{"compound": "H2S on clean amorphous InGaZnO4", "system": "coverage 0.86 per nm², intact", "method": "r2SCAN+rVV10", "remark": "one small patch, and a learned potential made the glass; at best metastable, as a reacted form is lower in r2SCAN+rVV10", "shortest bond from adsorbate S to surface Ga [Å]": 2.60, "shortest hydrogen bond (S-H···O, from the adsorbate's H to the acceptor) [Å]": 1.87, "largest change in S-H bond length on adsorption [Å]": 0.034}
{"compound": "EtSH/GaAs(110) (clean surface)", "system": "coverage 0.74 per nm², intact", "method": "r2SCAN+rVV10", "shortest bond from adsorbate S to surface Ga [Å]": 2.50, "largest change in S-H bond length on adsorption [Å]": 0.027}
{"compound": "H2S/In0.5Ga0.5As(110), clean surface", "system": "coverage 0.69 per nm², intact", "method": "r2SCAN+rVV10", "remark": "the alloy is an ordered stand-in", "shortest bond from adsorbate S to surface Ga [Å]": 2.54, "largest change in S-H bond length on adsorption [Å]": 0.036}
{"compound": "H2S/fluorinated β-Ga2O3(010) (F_t 2.9 nm⁻², F_br 8.7 nm⁻²)", "system": "coverage 0.73 per nm², intact", "method": "r2SCAN+rVV10", "remark": "the surface is metastable, as it has a lower form", "shortest bond from adsorbate S to surface Ga [Å]": 2.38, "shortest hydrogen bond (S-H···F, from the adsorbate's H to the acceptor) [Å]": 1.65, "largest change in S-H bond length on adsorption [Å]": 0.040}
{"compound": "H2S adsorbed on GaN(0001), with H on three in four of the top Ga atoms", "system": "coverage 0.95 per nm², intact", "method": "r2SCAN+rVV10", "remark": "the slab has an unscreened polarization field", "shortest bond from adsorbate S to surface Ga [Å]": 2.46, "largest change in S-H bond length on adsorption [Å]": 0.018}